TaAgSe3 (Cmcm) / LDA / calculated band gap 0.00 eV
Pt5Co4Fe (Pmmm) / PBEsol / longitudinal speed of sound in a polycrystal 5.022 km/s / transverse speed of sound in a polycrystal 2.733 km/s / elastic Debye temperature 385.6 K
ThLi2Cs2Se4 (C2/m) / B3PW91 / calculated widest gap near the Fermi level 3.245 eV / calculated gap between filled and empty levels 3.245 eV
Y4RuNi3 (P4/mmm) / r2SCAN / density of states within about 0.4 eV of the Fermi level 0.553 states/eV per atom
(001) cubic ZrCaF6 surface, film thickness 8.5 Å / N12 / electron affinity 2.98 eV
Mg8Pt2Ni (C2/m), (110) surface, 4.3 Å film / r2SCAN / calculated band gap 0.00 eV
(101) AlGa4Co5 surface (P4/mmm), film thickness 5.6 Å / PBEsol / mean distance to the nearest neighbour 2.389 Å / distance between the film's outermost nuclei 5.083 Å / shortest distance between two atoms 2.345 Å
Zn2AuY3 (P4/mmm), neutral Zn vacancy (VZn), 24-atom supercell, referenced to the pure elements / r2SCAN / formation energy 1.44 eV
InNi2Y (P63/mmc) / HISS / density of states within about 0.4 eV of the Fermi level 0.451 states/eV per atom
AgGeAsO5 (C2/c), neutral Ag vacancy (VAg), simulation box of 32 atoms / r2SCAN / net spin moment of the cell 1 μB / largest spin moment on one atom 0.196 μB
(10-10) CaSr4Ba7 surface (P-3m1), film thickness 11.7 Å / BEEF-vdW (remark: doubtful: it includes the strain energy of another functional's geometry) / surface energy 0.41 J/m²
HgScRbF6 (P312), O dopant on a F site (OF), O doping level: 2.78% / r2SCAN+rVV10 / calculated gap between filled and empty levels 1.630 eV